First-principles data

Within DFT-PBE, WMo (100) (space group Cmmm) (9.5 Å slab) is found to have a mean distance to the nearest neighbour of 2.661 Å, a distance between the film's outermost nuclei of 7.645 Å and a shortest distance between two atoms of 2.625 Å.
A two-dimensional structure of TaMoAs2I2 (space group Cm) (2-layer stack) was studied in PBE+D3(BJ), where its mean distance to the nearest neighbour equals 2.636 Å, its height between the outermost atoms equals 9.933 Å and its mean spacing of the layers equals 6.386 Å.
α-Ta2C (10-10) (10.7 Å slab) was studied in DFT-PBEsol, where its mean distance to the nearest neighbour equals 2.143 Å, its distance between the film's outermost nuclei equals 9.376 Å and its shortest distance between two atoms equals 2.089 Å.
Zr6CN5 (100) (space group C2/m) (4.9 Å slab) was studied in DFT-PBE, where its mean distance to the nearest neighbour equals 2.234 Å, its distance between the film's outermost nuclei equals 3.121 Å and its shortest distance between two atoms equals 2.207 Å.
A two-dimensional structure of SnPtS2Se2 (space group Pm) (1 ML) was studied in PBE+D3(BJ), where its mean distance to the nearest neighbour equals 2.477 Å, its height between the outermost atoms equals 2.936 Å, its lattice constant a equals 3.685 Å and its lattice constant b equals 6.362 Å.
Within DFT-PBEsol, a (101) film of CuO (about 8 Å thick, with Se for the outermost O) is found to have a mean distance to the nearest neighbour of 1.967 Å, a height between the outermost atoms of 7.952 Å and a distance from a replaced site to the nearest atom of the rest of the film of 2.245 Å.
HfTiC2 (11-20) (space group R-3m) (8.0 Å slab) was studied in DFT-PBE, where its mean distance to the nearest neighbour equals 2.155 Å, its distance between the film's outermost nuclei equals 6.316 Å and its shortest distance between two atoms equals 2.052 Å.
Within DFT-PBEsol, a film, in (10-10) orientation, of Ta2NbN3 (slab thickness of about 9 Å, indexed in the ordered cell, N atoms nearest the surface replaced with C) is found to have a mean distance to the nearest neighbour of 2.045 Å, a height between the outermost atoms of 8.056 Å and a distance from a replaced site to the nearest atom of the rest of the film of 2.004 Å.
rock-salt CaSe (110) (space group Fm-3m) (8.3 Å slab) was studied in DFT-r2SCAN, where its mean distance to the nearest neighbour equals 2.858 Å, its distance between the film's outermost nuclei equals 6.393 Å and its shortest distance between two atoms equals 2.831 Å.
A sheet of WSeS was studied in DFT (LDA), where its mean distance to the nearest neighbour equals 2.429 Å, its height between the outermost atoms equals 3.438 Å, its lattice constant a equals 5.522 Å, its mean distance from Se to its 3 nearest neighbours equals 2.517 Å and its mean distance from S to its 3 nearest neighbours equals 2.387 Å.
PdPtTe2 (001) (space group C2/m) (6.8 Å slab) was studied in DFT-PBE, where its mean distance to the nearest neighbour equals 2.584 Å, its distance between the film's outermost nuclei equals 5.343 Å and its shortest distance between two atoms equals 2.581 Å.
Within DFT (LDA), arsenopyrite FeAsS (100) (10.4 Å slab) (remark: doubtful) is found to have a mean distance to the nearest neighbour of 2.181 Å, a distance between the film's outermost nuclei of 8.658 Å and a shortest distance between two atoms of 2.089 Å.